Simulation summary

- SbO2 (space group C2/m, monoclinic): rVV10 E_f -1.03 eV per atom; vs measured: Sb2O4 (phase not stated): formation enthalpy = -907.5 kJ/mol (298 K)
- Ta10NiIr (space group P-1): optB86b-vdW (remark: doubtful: it includes the strain energy of another functional's geometry) E_f -0.16 eV per atom
- In2Al5P3Sb4 (space group R3m, rhombohedral): SevenNet-0 (machine-learned potential) E_f -0.24 eV per atom
- Ti4GaB2S (space group P-6m2): r2SCAN+rVV10 E_f -0.88 eV per atom
- YRh2Sn (space group I4/mmm, tetragonal): RPA@r2SCAN E_f -0.84 eV per atom
- MgCdSe2 (space group Cm, monoclinic): hybrid DFT (HSE06) E_f -1.09 eV per atom
- Mo2Al (space group P63/mmc, hexagonal): hybrid DFT (HSE06) E_f 0.08 eV per atom
- CdSnS2 (space group Amm2, orthorhombic): rVV10 E_f -0.50 eV per atom
- LaCuGa2Al (space group I-4m2, tetragonal): DFT (r2SCAN) E_f -0.58 eV per atom
- Ti3Au (space group Cmcm, orthorhombic): hybrid DFT (HSE06) E_f -0.24 eV per atom
- MgRh2O6 (space group P-31m, trigonal): MACE-MPA-0 (machine-learned potential) E_f -1.17 eV per atom
- Si2SeS3 (space group P-3m1, trigonal): DFT (LDA) E_f -0.63 eV per atom
- P2SSe2 (space group C2/m, monoclinic): PET-OMAD-S+D3(BJ) (machine-learned potential) (remark: doubtful: it relaxed to a cell whose proportions differ from the given one's by over 8%) E_f -0.10 eV per atom
- Ti2NbSi2 (space group P4/mbm, tetragonal): DFT (LDA) E_f -0.83 eV per atom
- LiSr2PO (space group P4/mmm): DFT (r2SCAN) E_f -1.83 eV per atom
- AgNbWAl9 (space group Fmm2, orthorhombic): hybrid DFT (HSE06) E_f -0.16 eV per atom